* reaction Ru(C2H5)Cp(CO)2* → RuCp(CO)2* + C2H5* on Ru(0001) precovered with 3.8 NH per nm², 1.59 nm² surface supercell: rev-vdW-DF2 (remark: this method missed its lab check on clean surfaces' barriers) reaction barrier measured from the adsorbed reactant 0.76 eV, saddle-point energy with respect to the gaseous reactant -1.57 eV, ΔEa,app (covered − clean), with gas-phase reference states 0.80 eV
* the reaction Al(CH3)F2* → Al(CH3)F* + F* on Al-terminated RuAl(100): r²SCAN+rVV10//rev-vdW-DF2 (remark: the same calculation in rev-vdW-DF2 missed its lab check) reaction barrier measured from the adsorbed reactant 1.28 eV, saddle-point energy with respect to the gaseous reactant -1.45 eV
* loss of one H atom from adsorbed CH3CHCH2 to the Cu(111) surface, leaving CH2CHCH2* and H*: optB88-vdW//rev-vdW-DF2 (remark: the same calculation in rev-vdW-DF2 missed its lab check) reaction barrier measured from the adsorbed reactant 1.11 eV, saddle-point energy with respect to the gaseous reactant 0.64 eV
* CH3CHCH3* → CH3CHCH2* + H* on the Al-terminated Al3Ti(110) surface: RPBE//rev-vdW-DF2 reaction barrier measured from the adsorbed reactant 1.41 eV
* the reaction NbCp(CO)* → Nb(CO)* + (Cp)* on Si-terminated NbSi2(10-12): rev-vdW-DF2 (remark: this method missed its lab check; the surface itself rearranges; the barrier may be too low, as DFT didn't follow the whole path) reaction barrier measured from the adsorbed reactant 2.94 eV
* conversion of *cyclo[C(CH2CH3)(O)CHCHCHCH] to *EtCp and *O on the (110) facet of Mo: rev-vdW-DF2 (remark: this method missed its lab check) reaction barrier measured from the adsorbed reactant 0.25 eV
* reaction C6H6* → cyclo[CCHCHCHCHCH]* + H* on Si-terminated hexagonal MoSi2(10-11): optB88-vdW//rev-vdW-DF2 (remark: the same calculation in rev-vdW-DF2 missed its lab check) reaction barrier measured from the adsorbed reactant 1.15 eV, saddle-point energy with respect to the gaseous reactant 0.55 eV
* breakdown of CCHNC already adsorbed on nickel (111) into CHC* and CN*: optB88-vdW//rev-vdW-DF2 (remark: the same calculation in rev-vdW-DF2 missed its lab check) reaction barrier measured from the adsorbed reactant 1.10 eV
* elementary step SiH2* → SiH* + H* on the Si-terminated (210) surface of HfSi (cell with b < c < a): rev-vdW-DF2 (remark: this method missed its lab check) reaction barrier measured from the adsorbed reactant 0.57 eV
* bond-breaking step that turns adsorbed TiNI2 into adsorbed TiNI plus iodine adatom on N/Ti-terminated TiN(100): RPBE//rev-vdW-DF2 (remark: the saddle has no imaginary mode on a rigid slab) reaction barrier measured from the adsorbed reactant 1.34 eV
* reaction Ni(iPr-dad)2* → Ni(CH3CH(CH3)NCHCHNC(CH3)CH3)(iPr-dad)* + H* on Al/Ni-terminated NiAl(110), iPr-dad: 1,4-diisopropyl-1,4-diazabutadiene: optB88-vdW//rev-vdW-DF2 (remark: the same calculation in rev-vdW-DF2 missed its lab check) reaction barrier measured from the adsorbed reactant 0.65 eV, saddle-point energy with respect to the gaseous reactant -0.74 eV
* reaction Rh(cod)(Cp)* → Rh(Cp)* + cod* on Rh(111) precovered with 5.1 O per nm², 1.57 nm² cell, cod: 1,5-cyclooctadiene: RPBE//rev-vdW-DF2 (remark: DFT didn't follow the whole path; the reactant is unbound in this method, so this means little) reaction barrier measured from the adsorbed reactant 1.85 eV